DFT-PBEsol predicts that the (100) face of Ir2ErSi2 (#139) (film thickness 4.0 Å) has a specific surface energy of 2.19 J m-2. DFT-r2SCAN predicts that the (100) face of CdSr2Sb2 (#36) (film thickness 7.1 Å) has a specific surface energy of 0.78 J m-2. PET-OMat-S (machine-learned potential) gives the (10-11) face of Sn4ZnRh2 (#166) (film thickness 11.1 Å) a specific surface energy of 0.69 J m-2. DFT-PBEsol predicts that the (100) face of Bi2AuSr (#129) (film thickness 4.7 Å) has a specific surface energy of 0.52 J m-2. DFT-HSE06 gives the (001) face of Au2ScSi (#63) (film thickness 6.9 Å) (remark: doubtful: it includes the strain energy of another functional's geometry) a specific surface energy of 1.50 J m-2. mBEEF predicts that the (010) face of AlAgS2 (#33) (film thickness 11.8 Å) (remark: doubtful: it includes the strain energy of another functional's geometry) has a specific surface energy of 0.46 J m-2. vdW-DF-cx gives the (101) surface of KRh2P2 (I4/mmm) (3.7 Å film) (remark: doubtful: it includes the strain energy of another functional's geometry) a specific surface energy of 1.29 J m-2. r2SCAN+rVV10 gives the (100) surface of Co2Ge3O8 (C2/m) (9.5 Å film) (remark: doubtful: it includes the strain energy of another functional's geometry) a specific surface energy of 0.90 J m-2. PBEsol+SOC predicts that the (10-10) face of Al6MnSi2 (#189) (film thickness 5.9 Å) has a specific surface energy of 1.11 J m-2. DFT-r2SCAN gives the (010) surface of Mg3Ag3Zn2 (Immm) (11.2 Å film) a specific surface energy of 0.86 J m-2. DFT-HSE06 gives the (001) face of InTi8 (#139) (film thickness 5.9 Å) (remark: doubtful: it includes the strain energy of another functional's geometry) a specific surface energy of 1.83 J m-2. DFT-HSE06 gives the (110) face of Sc5SiS4 (#87) (film thickness 5.8 Å) (remark: doubtful: it includes the strain energy of another functional's geometry) a specific surface energy of 0.85 J m-2. DFT-HSE06 gives the (100) surface of TiTaMo4 (Cmmm) (6.7 Å film) (remark: doubtful: it includes the strain energy of another functional's geometry) a specific surface energy of 3.14 J m-2. DFT-HSE06 gives the (001) face of Pt2YMg4 (#136) (film thickness 11.1 Å) (remark: doubtful: it includes the strain energy of another functional's geometry) a specific surface energy of 1.10 J m-2. DFT-PBEsol predicts that the (010) face of Ba6PN2 (#12) (film thickness 6.2 Å) has a specific surface energy of 0.36 J m-2. rSCAN predicts that the (100) surface of Ba2MgB2S6 (C2/m) (9.9 Å film) (remark: doubtful: it includes the strain energy of another functional's geometry) has a specific surface energy of 0.45 J m-2.